Calculated properties

orthorhombic Ba2CdBi2 (space group Cmc2_1) / DFT (r2SCAN) / volume: 40.3 Å³/atom
tetragonal NaCa2PO (space group P4/mmm) / MACE-MPA-0+D3(BJ) (machine-learned potential) / shear modulus (Hill average): 43.90 GPa / Young's modulus (Hill average): 107.3 GPa / elastic constant C11: 133.9 GPa / elastic constant C12: 40.75 GPa / elastic constant C13: 23.04 GPa / elastic constant C33: 137.4 GPa
Cu4Sb (space group I4/m) / DFT (PBEsol) / formation energy: 0.08 eV/atom
cubic Ba2CrNbO6 (space group Fm-3m) / r²SCAN+SOC (remark: not the ground state) / largest spin moment on one atom: 2.775 μB / largest orbital moment on one atom, in size: 0.028 μB
orthorhombic TaVGe (space group Imma) / hybrid DFT (HSE06) / volume: 14.9 Å³/atom
monoclinic Cd2ScPd2 (space group C2/m) / MACE-MPA-0 (machine-learned potential) (remark: doubtful; without LO-TO splitting) / highest zone-center phonon: 178 cm-1
cubic Hf2MoCu (space group Fm-3m), same cell size and shape as Hf2MoPd / hybrid DFT (HSE06) / computed band gap: 0.00 eV
GaAl2P2Sb (space group I-4m2), -3.6% uniaxial strain along [001] / DD-RSH-CAM / computed band gap: 1.55 eV